DFT results

triclinic AlGa2Se3 (P-1) / LDA / energy of formation -0.6 eV/atom
orthorhombic RbCu2I3 (Pnma) / SCAN+rVV10 (remark: doubtful: it includes the strain energy of another functional's geometry) / energy of formation -0.8 eV/atom
trigonal In2Al2AsSb3 (P3m1) / MACE-MPA-0 (machine-learned potential) / energy of formation -0.2 eV/atom
monoclinic Mn3Fe3Sn2 (Pm) / r2SCAN (remark: doubtful: it includes the strain energy of another functional's geometry) / energy of formation 0.2 eV/atom
In3Bi2SbS6 (Cm) / optB86b-vdW (remark: doubtful: it includes the strain energy of another functional's geometry) / energy of formation -0.4 eV/atom
orthorhombic In2S3 (Imm2) / PBEsol / energy of formation -0.5 eV/atom; vs measured: In2S3 (I41/amd): formation enthalpy = -82.8 kcal/mol (Knudsen mass spectrometry)
hexagonal CuCoAl (P-62m) / PBEsol / energy of formation -0.1 eV/atom
tetragonal FrAuI2Cl (I4/mmm) / PET-MAD-S 1.6 (machine-learned potential) / energy of formation -1.1 eV/atom
trigonal TlNiGaF6 (P312) / SOGGA (remark: doubtful: it includes the strain energy of another functional's geometry) / energy of formation -2.1 eV/atom
monoclinic La2Ni2Ga (C2/c) / HSE06 (remark: doubtful: it includes the strain energy of another functional's geometry) / energy of formation -0.5 eV/atom
monoclinic LaScO3 (P21/m) / r²SCAN+rVV10 / energy of formation -3.8 eV/atom
tetragonal TiNb3C2N2 (I4/mmm) / PET-OMat-S (machine-learned potential) / energy of formation -0.9 eV/atom
monoclinic MgMoF6 (C2/m), two-dimensional crystal, 1L nanosheet / vdW-DF-C09 / energy of formation -2.8 eV/atom
Rh2In2Sn (P-3m1) / r²SCAN+SOC (remark: doubtful: it includes the strain energy of another functional's geometry) / energy of formation -0.5 eV/atom
hexagonal LaPtAs (P-6m2) / N12 / energy of formation -1.3 eV/atom
orthorhombic Cd2STe (Pmn21) / HSE06 / energy of formation -0.7 eV/atom